1. NbAl in P4/mmm: r2SCAN atomic volume 16.7 Å^3/atom
2. VS2, sheet, +1.5% uniaxial strain along a shortest lattice vector: PBEsol magnetic moment per atom 0.27 μB per atom
3. AuAgCu₂ in P4/mmm: PBE (remark: doubtful: it relaxed to a cell whose proportions differ from the given one's by over 8%) average DOS within approximately ±0.2 eV of the Fermi level 0.259 states/eV per atom, Fermi-surface average of vF 10.70 10⁵ m/s
4. Pb₂ZrHfO₆ in Pmm2, biaxial ε∥ = +2%, (001) plane: r2SCAN largest Zr–ligand distance in the first coordination shell 2.176 angstrom, (001) out-of-plane strain -1.617 %
5. CrTiCN in R3m, biaxial ε∥ = +1%, (0001) plane: WC (remark: not the ground state) average DOS within approximately ±0.2 eV of the Fermi level 0.692 states/eV per atom, Fermi-surface average of vF 2.626 10⁵ m/s, spin polarization near the Fermi level 42.76 %, max. atomic spin moment ms 1.696 μ_B
6. InAl₂Sb₃ in P3m1, under uniaxial strain of +1% in the [11̄00] direction: PBE minimum optical phonon frequency ω_min at the Γ point (imaginary modes negative) 36.74 cm^-1
7. VMoN₂ in P6₃/mmc, biaxial ε∥ = +1.6%, (0001) plane: MACE-MPA-0 (machine-learned potential) total energy per atom referenced to zero strain 9.577 meV atom⁻¹, average in-plane normal stress (+ tensile, − compressive) 9.834 GPa
8. Nb3Al5 in Pmmm, +1.5% biaxial strain in the (001) plane, other dimensions held: PBEsol average nearest-neighbor distance 2.770 angstrom, d_min(Al–first shell) 2.724 angstrom, largest Al–ligand distance in the first coordination shell 3.039 angstrom
9. Nb₂CP in P3m1: WC average DOS within approximately ±0.2 eV of the Fermi level 0.627 states/eV per atom, Fermi-surface average of vF 3.662 10⁵ m/s
10. antiperovskite Ca₃PbO in Pm3̄m, uniaxially strained by +2% along [110], zero transverse strain: AM05 total energy per atom referenced to zero strain 3.265 meV atom⁻¹, uniaxial stress (tension positive) 2.284 GPa
11. Pb₂CdSn₂Te₅ in P4mm: PBEsol atomic volume 30.5 Å^3/atom
12. moissanite-6H (carborundum), P63mc starting geometry: EDIP (force field) relative energy E_rel (reference: P3m1 structure) 0.00 meV atom⁻¹
13. C15 Be₂Ta, at p = 6 GPa: r2SCAN atomic volume 11.1 Å^3/atom
14. Pd (palladium) in Im3̄m: GFN1-xTB (tight binding) energy relative to the face-centred cubic (fcc) structure 21.09 meV atom⁻¹
15. AlGaNP in Pm, strained +2.25% in shear between [001] and [100]: PBE (remark: without LO-TO splitting) ω_max(Γ) 656 cm^-1
16. CoPt₃Si₈ in Cmmm: MACE-MPA-0 (machine-learned potential) incompressibility 151 GPa
17. TiNbN2 in P2/m, +1.6% biaxial strain in the (001) plane: LDA lattice parameter along the a axis 5.345 angstrom, cell parameter along the b axis 3.053 angstrom, c 7.269 angstrom, D_calc 7.088 g/cm^3, average nearest-neighbor distance 2.120 angstrom, d_min(Ti–first shell) 2.089 angstrom
18. SbBN₂ in P6̄m2, same cell size and shape as AlBN₂: rev-vdW-DF2 average DOS within approximately ±0.2 eV of the Fermi level 0.373 states/eV per atom
19. In₂GaAlO₆ in R3, biaxial ε∥ = +1%, (0001) plane: SevenNet-0 (machine-learned potential) atomic volume 11.4 Å^3/atom
20. ordered Ge₀.₅Si₂.₅N₄ in I4̄, biaxial ε∥ = -1%, (110) plane: GLLB-SC (remark: doubtful) harmonic mean of the directional hole effective masses 1.620 mₑ
21. HfReS3Se in P3m1: PBE+D3(BJ) D_calc 7.492 g/cm^3, average nearest-neighbor distance 2.486 angstrom, lattice parameter along the a axis 3.397 angstrom, c 11.97 angstrom, mean distance between the hafnium site and the 6 closest atoms 2.576 angstrom
22. BaTeF6 in Fdd2, +2% uniaxial strain along [010]: PET-OMat-S (machine-learned potential) total energy per atom referenced to zero strain 0.245 meV atom⁻¹, uniaxial stress (tension positive) 0.389 GPa
23. Nb₅As₆ in P6₃/mcm: PET-OMat-S (machine-learned potential) VRH shear modulus G 42.63 GPa, VRH Young's modulus 109.7 GPa, C11 142.1 GPa, C12 65.59 GPa, C13 63.90 GPa, C33 108.1 GPa
24. CdAl in Pm3̄m: PBE (remark: doubtful: it includes the strain energy of another functional's geometry) ΔHf 0.25 eV atom⁻¹